Simulation summary

r2SCAN+DMFT on the frontier bands at 600 K gives cubic Mo2MgO4 [Fd-3m] (bands: r2scan, kelvin: 600) an instantaneous local magnetic moment along one axis from DMFT on the frontier bands of 2.92 μ_B.